Calculated properties

Formula; Case; Functional; Remark; Result
(110) face of GaAs whose topmost Ga atoms each carry one OH and whose topmost As atoms each carry one H; "band of the Ga-O stretch of OH bonded to Ga (mixed with the motion of the slab's own bonds; 6 modes per cell), 1.4 nm² per periodic cell"; PBEsol; -; mean bond length ⟨r⟩ of the stretching bonds 1.820 Å
InGaZnO4 in a low-density amorphous state at 5.24 g/cm³; "Zn atom (bonded to 4 O; 3.32 Å from the defect) at an O vacancy holding one H (charge +1; as H on metal; the missing O was bonded to 2 Ga and 2 Zn; nearest metals Ga at 1.8 Å, Ga at 1.9 Å, Zn at 2.6 Å, Zn at 3.3 Å and Zn at 3.6 Å)"; LAK on r²SCAN geometries; "such values missed their lab check; a learned potential made the glass; the sign means little, as η is near 1"; ⁶⁷Zn NMR quadrupolar coupling parameter C_Q 39.0 MHz
amorphous phase of AlN; reaction Al-N + HF → Al-F + H-N of one molecule with one Al-N bond, at one 2.04 Å bond picked for a low transition state, with the attacked Al bonded to 4 N, and the leaving N to 4 Al at angles of 87°, 114° and 116° to the bond, in the product; r²SCAN+rVV10; "a learned potential made the glass; the molecule falls apart with no barrier"; "atoms-in-molecules (AIM) charge on the Al undergoing attack 2.42 e; partial charge (Bader) on the leaving N -2.00 e; atoms-in-molecules (AIM) net charge of the molecule's fluorine -0.91 e; Bader charge of the transferred hydrogen 0.35 e"
hydroxylated m-ZrO2(-111) with 4.5 bridging OH/nm²; "band of the bend of OH bonded to two Zr (the lower in wavenumber of 2 such; 2 modes per cell) at the reacting site before the step O-H* + HfCl4 → O-HfCl3* + HCl, 1.3 nm² per periodic cell"; PBEsol; not checked against measurements; IIR per cell (E ⊥ surface) 75 km/mol
gas-phase dissociative ionization e⁻ + tBu-amd → CH3CNC(CH3)3 + NtBu⁺ (rearranged) + 2 e⁻; parent molecule: the neutral radical of the N,N'-di-tert-butylacetamidinato ligand; ωB97M-V//ωB97X-D3(BJ); not checked against measurements; thermochemical threshold Eth(0 K) 9.16 eV
gallium mononitride; Ga vacancy complexed with a Sn-on-Ga substitution (V_{Ga}–Sn_{Ga}), charge -1, spin 1/2, about C1 symmetry, nucleus: N with 3 Ga at 1.92 to 1.93 Å, with the most spin; HSE06; -; net p-electron spin within the atom's projector augmented-wave sphere 0.548 electrons
Cu (111), bare; full inhibitor layer of p-toluidine (bound by toluidine → C7H8N* + ½ H2), 1.48 nm² supercell, coverage of 4.0 molecules/nm²; RPBE//r²SCAN+rVV10; r2SCAN+rVV10 missed its lab check on layers' densities and losses; "mean reaction energy per molecule 1.42 eV; re-adsorption reaction energy of the least strongly bound molecule 1.84 eV"
β-Si3N4(0001) bearing 6.0 NH2 groups and 6.0 NH groups per nm²; "reaction N-H* + N-SiH2(NHtBu)* → (N)2SiH2* + tBuNH2 (later ligand exchange; following N-H* + SiH2(NHtBu)2 → N-SiH2(NHtBu)* + tBuNH2; the grafted Si is bonded to one NH of the surface), in-plane supercell area 1.50 nm²"; r²SCAN+rVV10; -; "interatomic distance of the newly created Si-N bond in the reaction product 1.76 Å; interatomic distance of the newly created H-N bond in the reaction product 1.01 Å"
electron-induced dipolar dissociation of gaseous BOF into O⁻ and BF⁺; -; r²SCAN-D4//ωB97X-D3(BJ); not checked against measurements; thermochemical threshold Eth(0 K) 16.81 eV
pair of neutral S and Ag atoms in vacuum; zero of energy at infinitely separated atoms, lowest electronic state obtained; scalar-relativistic PBE0; not checked against measurements; "potential energy of interaction with the atoms 2 Å apart -1.623 eV; potential energy of interaction with the atoms 2.2 Å apart -2.224 eV"
breaking of the Si-N bond by F⁻(aq) in silicon nitride modeled as the cluster Si(NH2)(OH)2-NHSiH3; associative attack at 1 molar etchant, with 3 more water molecules included explicitly; LC-ωPBE-D3(BJ)/SMD//B3LYP-D4; "this method missed its lab check; the change with temperature is unreliable; ωB97M-V's Si-N barriers are far below those from measured etch rates"; log10 of the per-bond transition state theory rate in s⁻¹ at 80 °C in 1 M etchant 0.2
an O vacancy near the interface of amorphous Al2O3 on amorphous In3GaZn2O8; 6.8 Å into the amorphous In3GaZn2O8 from interface 1, at a site bonded to 1 Ga + 1 In + 2 Zn, Fermi level at the VBM of amorphous In3GaZn2O8, against O2 molecules; HSE06; "one site in one model; includes a wider rearrangement of the stack; not converged with the cell's size; an unsure charge correction; a lower structure may be missing; not checked against measurements"; E_f (q = +2) -1.55 eV
one extra Ge atom in 7% F fluorosilicate glass (SiOF); +1 charge state, average over supercells; HSE06 on r²SCAN geometries; "not checked against measurements; the glass is a bond-switching model"; energy barrier to migrate 10 Å from the most stable site 0.73 eV
Nb-doped 2H-MoSe2 (P63/mmc) with 2% of Mo sites substituted (3.2×10²⁰ cm⁻³); non-SOC calculation, bulk layered phase, ordered array of charge-neutral dopants, undoped lattice constants from r2SCAN+rVV10; LAK on r²SCAN+rVV10 geometries; not checked against measurements; "height of the valence-band maximum (VBM) above the Fermi energy 0.163 eV; height of the conduction-band minimum (CBM) above the Fermi energy 1.202 eV"
first transition state for Sc–O bond cleavage in ScF2(H2O)-OSc(OH)2(H2O) (Sc2O3 cluster model) by HF in water; "3 further explicit waters, etchant at 1 mol/L, a path on which the metal first binds the new group; at this point: Sc-F forms"; B3LYP-D4/C-PCM; -; "Sc–O distance to the leaving group 2.078 Å; imaginary frequency (absolute value) 114 cm-1; forming Sc–F bond distance 2.929 Å; angle θ between the incipient bond and the bond to the leaving group (LG) 88 degrees"
the aqueous conversion of [Fe(C6H4O2)(OH)(H2O)3] (distorted octahedral, sextet, ligand bound by 2 phenolic O) to [Fe(C6H4O2)(OH)(H2O)2] (trigonal bipyramidal, sextet, ligand bound by 2 phenolic O); "balanced by liquid water; ligand, in any protonation state: catecholate"; r²SCAN-D4/SMD//B3LYP-D4 with no outer waters; not checked against measurements; standard Gibbs free energy change at 25 °C 0.2 kJ/mol